DFT results

[r2SCAN] LaMgGa in P-62m: net magnetic moment = 0.00 μB/atom
[r2SCAN+rVV10] Tl2Ag2SiS4 in Ibam: net magnetic moment = 0.00 μB/atom
[r2SCAN] YPd2P2 in I4/mmm: net magnetic moment = 0.00 μB/atom
[HSE06+D3] Tl2S in P-3m1: net magnetic moment = 0.00 μB/atom
[r2SCAN] B2 GdCu: net magnetic moment = 0.00 μB/atom
[r2SCAN] Ca5Si2N6 in C2/m: net magnetic moment = 0.00 μB/atom
[r2SCAN] ordered K0.8Li1.2O in I4/mmm: net magnetic moment = 0.00 μB/atom
[r2SCAN] ZnGa2O4 in R3m: net magnetic moment = 0.00 μB/atom
[PBE] ThO in Fm-3m: net magnetic moment = 0.00 μB/atom
[r2SCAN] EuNi2Sb2 in I4/mmm: net magnetic moment = 0.00 μB/atom
[LDA] CuGa2PS6 in Cc: net magnetic moment = 0.00 μB/atom
[r2SCAN] ErRhIn5 in P4/mmm (remark: 4f moments left out): net magnetic moment = 0.00 μB/atom
[r2SCAN] UAs in R-3m (remark: the magnetic order is undecided): net magnetic moment = 1.41 μB/atom
[r2SCAN] LuSnSbO6 in P21/c: net magnetic moment = 0.00 μB/atom
[r2SCAN] CaO: net magnetic moment = 0.00 μB/atom
[r2SCAN] kesterite Ag2ZnSnS4: net magnetic moment = 0.00 μB/atom